First-principles data

| Formula | System | Theory | Sc–Cl distance (center to ligand) [Å] | Sc–N distance [Å] | θ_Cl-Sc-Cl [degrees] | min ∠Cl-Sc-N [degrees] | θ_max(Cl–Sc–N) [degrees] |
|---|---|---|---|---|---|---|---|
| gaseous ScCl2(NiPr2)⁻ | doublet, anion of: dichloro(diisopropylamido)scandium | ωB97X-D3(BJ) | 2.427 | 2.077 | 123 | 118 | 120 |